Calculated properties

Compound  Space group  Case  Method  Remark  Result
amorphous InGaZnO_x (In/Ga/Zn molar ratio 1/3/6)  -  Zn atom (neighbours O at 2.01, 2.08 and 2.11 Å; H at 1.70 Å; nearest metal Ga at 2.97 Å; 1.7 Å from the defect) at interstitial H (charge -1; as H on metal; nearest metals Zn at 1.7 Å, Zn at 1.7 Å, Zn at 2.9 Å, Ga at 3.0 Å and Zn at 3.3 Å)  r²SCAN  such values missed their lab check; a learned potential made the glass; usually not the lowest form at this charge; includes a lasting rearrangement of the glass  ⁶⁷Zn quadrupolar coupling constant C_Q -12.1 MHz; ηQ 0.56
NH3 on the clean (001) surface of tetragonal β-Mo2N-type W2N  -  coverage 0.68 per nm², intact  rev-vdW-DF2  the same calculation in r2SCAN+rVV10 missed its lab check; the surface is metastable, as it has a lower form  Ead (negative values indicate attraction to the surface) -1.47 eV
LaRh3Ga2  P6/mmm  r2SCAN structure  r2SCAN + Boltzmann transport with a constant relaxation time  this method missed its lab check on Hall coefficients for a constant mean free path; may not be converged; so anisotropic that a polycrystal's value can lie far from the mean  ordinary low-field Hall coefficient RH for B ∥ a at 295 K (negative for electrons) -0.263 ×10⁻¹⁰ m³/C; normal Hall coefficient at 295 K in a weak magnetic field parallel to c (negative for n-type conduction) 11.1 ×10⁻¹⁰ m³/C; directionally averaged low-field Hall coefficient R0 at T = 295 K 3.52 ×10⁻¹⁰ m³/C
Si2 adsorbed on Al-terminated θ-CuAl2(001)  -  -  RPBE//rev-vdW-DF2  the same calculation in rev-vdW-DF2 missed its lab check; some starts fell apart, so it may be short-lived  formation energy ΔEf with respect to gaseous SiH4 and H2 -0.04 eV
magnesium at the Σ5 (210)[001] symmetric tilt grain boundary in bcc molybdenum  -  one solute atom per 0.89 nm²  RPBE  the same calculation in r2SCAN missed its lab check  lowest segregation energy, referenced to a substitutional site in bulk Mo (negative values favour segregation) -0.59 eV
NbBe3  R-3m  r2SCAN structure  LAK + Boltzmann transport with a constant mean free path  not checked against measurements  transverse orbital magnetoresistance Δρ/ρ at Bλ = 100 T nm (averaged over three axes) 1.8 %; transverse orbital magnetoresistance Δρ/ρ at Bλ = 1000 T nm (averaged over three axes) 59 %; longitudinal orbital MR (three-axis average, field × mean free path = 100 T nm) 1.1 %; longitudinal orbital MR (three-axis average, field × mean free path = 1000 T nm) 27 %
Al2O3/Al0.25Ga0.75N(0001)  -  O atom (bonded to 3 Al at 1.77 to 2.01 Å; 4.5 Å from the defect's centre; 5.1 Å into the amorphous Al2O3 from the interface at the N face (000-1) of Al0.25Ga0.75N) at an O vacancy (charge +2; 3.2 Å into the amorphous Al2O3 from the interface at the N face (000-1) of Al0.25Ga0.75N) in a stack  r2SCAN ΔSCF on HSE06 geometries  atoms' shifts narrowly missed their lab check; one small model of the interface; the glass has partly ordered; includes a wider rearrangement of the stack; atoms move off their sites  O 1s CLS vs. mean BE inside defect-free a-Al2O3 -0.32 eV
gaseous MoCl5(SMe2)⁻  -  triplet, anion of: pentachloro(dimethyl sulfide)molybdenum  ωB97X-D3(BJ)  -  E_ZPE 2.308 eV
ordered Hf0.5Zr0.5O2  P21  C_Hf center, an ordered alloy  r2SCAN with HSE06 band edges  a charge may not be stable  zero-phonon line for hole capture in charge state -3 4.64 eV; reorganisation energy λ for hole capture by a centre of charge -3 1.23 eV; mean phonon energy ħω for hole capture at q = -3 81 meV; classical NMP hole-capture barrier (initial charge state -3) 2.37 eV; emission bandwidth at room temperature for hole capture by a center of charge -3 0.78 eV
the reaction CH3CCH2* → CH3CCH* + H* on Si-terminated C49-TiSi2(021) (axes a < c < b)  -  -  rev-vdW-DF2  not checked against measurements  reaction energy at infinite separation of the adsorbed species -0.04 eV
Si(100)-(2×1), with one Cl on each dimer atom  -  etch step (*Si)2(*SiCl)Si• + CH2F2(g) → (*Si)2(*SiCl)SiF + CH2F(g) (the dangling bond taking F from CH2F2), 1.18 nm² cell  r2SCAN+rVV10  -  newly formed Si–F bond distance in the product state 1.60 angstrom
Rb–Ag pair (neutral atoms, isolated)  -  lowest electronic state found, spin-unrestricted  scalar-relativistic r2SCAN  -  number of spin-up minus spin-down electrons with the atoms 2.4 Å apart 0.00; number of spin-up minus spin-down electrons with the atoms 2.6 Å apart 0.00
gas-phase reaction SeCl(NCO) → SeCl + NCO  -  -  PBE0-D3(BJ)  not checked against measurements  bond-breaking enthalpy at 298 K 244.8 kJ/mol; reaction entropy change at 298 K, 1 bar 131 J/(mol K)
one Sb atom on a perfect, vacancy-free 1H-MoTe2 ML sheet (freestanding)  -  -  rev-vdW-DF2 on r2SCAN+rVV10 geometries  the same calculation in r2SCAN+rVV10 missed its lab check  binding strength at the deepest site, measured from the isolated atom (positive if bound) 0.58 eV; transition-state energy for penetration relative to the free atom 2.22 eV
wurtzite AlN with Lu on 33.3% of the cation sites  -  (0001) film at +1% biaxial strain, one quasi-random Al32Lu16N48 cell  r2SCAN+rVV10  not checked against measurements  ε⊥^S (static, E ⊥ c) 9.42; static dielectric constant parallel to c at constant strain, ε∥^S 12.77
bare CoSi2(111), ending in a Si-Co-Si trilayer  -  B atom (bonded to 3 Cl, and to Co of the surface) of intact adsorbed BCl3, coverage 0.91 per nm²  PBEsol ΔSCF on r2SCAN+rVV10 geometries  its lab check passed, but had no case like this; at best metastable, as a reacted form is lower  BE(B 1s) relative to the Fermi edge with single-line experimental calibration 192.07 eV